DFT results

compound  symmetry  case  functional  remark  surface energy σ [J m⁻²]
Si2BAs  I-42d, tetragonal  (001) face  r2SCAN+rVV10  may be polar  1.81
Ca9Ge3O2  P-3m1, trigonal  (01-12) face, alternative termination  r²SCAN  may be polar  1.17
NaLi2Pb3  P6/mmm, hexagonal  (10-10) face  r²SCAN  -  0.37
ZrBi  Cmcm, orthorhombic  (041) face  r²SCAN  -  0.84
Bi3Se4Br  C2/m, monoclinic  (201) face  r2SCAN+rVV10  -  0.26
Y5Ge3C  P6_3/mcm, hexagonal  (0001) face  r²SCAN  -  1.07
BaLaCuTe3  Pnma, orthorhombic  (001) face  r²SCAN  -  0.42
Au5Sn4Sb  R-3m, rhombohedral  (10-17) face  r²SCAN  -  0.54
Zr10In3Bi3  P-62m, hexagonal  (10-10) face  r2SCAN+rVV10  -  1.59
TlBi2Te  P4/mmm, tetragonal  (201) face  r2SCAN+rVV10  perhaps lowered by a distortion  0.40
Y6As5  C2/m, monoclinic  (10-1) face  PBEsol  -  0.79
skutterudite SrRu4Sb12  -  (100) face  r²SCAN  -  0.85
Fe-langasite Sr3Fe3SbSi2O14  -  (20-21) face  r2SCAN+U+rVV10  may be polar  1.35
Zn4Ge2O7(O3)  Imm2, orthorhombic  (110) face  r²SCAN  -  0.96
InAlO3  P6_3/mmc, hexagonal  (21-30) face  r²SCAN  -  1.44
CdHfO3  Pnma  (140) surface  r²SCAN  -  1.39
Tb5AsSe5  C2/m, monoclinic  (20-1) face  r2SCAN+rVV10  -  0.77
zinc-blende indium bismuthide  -  (110) face  r2SCAN+rVV10  -  0.43
ordered MgSnAs1.5P0.5  C2, monoclinic  (30-1) face  r2SCAN+rVV10  -  0.82
LiCaP  Pnma, orthorhombic  (210) face  r2SCAN+U  -  0.85
PdSb2  Pa-3  (210) surface  r²SCAN  -  0.81
Ti7Ni6  R-3m, rhombohedral  (01-12) face  r²SCAN  -  2.27
CoPd3Bi8  P2/m, monoclinic  (110) face, treated as non-magnetic  r2SCAN+rVV10  -  0.69
beta-bismuth tetratitanate  -  (40-3) face  r²SCAN  -  0.78